- bare W(100), one impact of a neutral 25 eV He atom, incident along the normal, on a line that passes 0.81 Å from W at the top and 1.67 Å from W 1.5 Å below the top, slab at 0 K: r²SCAN molecular dynamics (remark: one trajectory, not a mean) He projectile depth at deepest penetration (from the topmost host atom, positive downward) 0.79 angstrom, nearest approach of the impinging particle to any tungsten atom 1.06 angstrom, largest recoil energy imparted to any one tungsten atom of the target 2.63 eV